1. trigonal Mg<sub>2</sub>Al<sub>2</sub>Se<sub>5</sub> in P-3m1, trigonal, Se<sub>Al</sub>: r2SCAN+rVV10 with HSE06 band edges (remark: further charges may be stable) (0/-) CTL above the VBM 0.72 eV, (0/-) CTL below the CBM 1.42 eV, (-/3-) CTL above the VBM 1.60 eV, (-/3-) CTL below the CBM 0.54 eV
2. tetragonal MgHgZn<sub>2</sub>Se<sub>4</sub> in I-42m, tetragonal, Mn<sub>Mg</sub>: r2SCAN+rVV10 with HSE06 band edges (remark: Its formation energy is below zero at every Fermi level, so either the crystal takes up this defect in bulk, or a competing phase that would limit it isn't listed) (+/0) CTL above the VBM 0.22 eV, (+/0) CTL below the CBM 1.76 eV
3. rutile (titanium(IV) oxide), Rh<sub>Ti</sub>: HSE06 hybrid DFT (+/0) CTL above the VBM 0.78 eV, (+/0) CTL below the CBM 2.62 eV, (0/-) CTL above the VBM 1.17 eV, (0/-) CTL below the CBM 2.23 eV, (-/2-) CTL above the VBM 3.17 eV, (-/2-) CTL below the CBM 0.23 eV
4. corundum (aluminium oxide), Zr<sub>Al</sub>–Hf<sub>Al</sub> complex: HSE06 hybrid DFT (-/2-) CTL above the VBM 7.80 eV, (-/2-) CTL below the CBM 0.31 eV
5. BiSb3Te6 in Cm, interstitial Bi: r2SCAN+rVV10 with HSE06 band edges (remark: further charges may be stable) (3+/+) CTL above the VBM 0.44 eV, (3+/+) CTL below the CBM 0.08 eV, (+/-) CTL above the VBM 0.45 eV, (+/-) CTL below the CBM 0.07 eV
6. triclinic Hf<sub>3</sub>TiO<sub>8</sub> in P-1, triclinic, Cl<sub>O</sub>, site 2i at 0.43 0.66 0.92: r2SCAN with HSE06 band edges (remark: further charges may be stable) (+/0) CTL above the VBM 3.68 eV, (+/0) CTL below the CBM 0.90 eV
7. monoclinic Ag<sub>3</sub>BiCd<sub>2</sub>O<sub>6</sub> in C2/m, monoclinic, V<sub>Bi</sub>: r2SCAN with HSE06 band edges (+/0) CTL above the VBM 0.49 eV, (+/0) CTL below the CBM 0.26 eV
8. cotunnite hafnium dioxide, Li<sub>i</sub>: HSE06 hybrid DFT (+/0) CTL above the VBM 4.96 eV, (+/0) CTL below the CBM 0.02 eV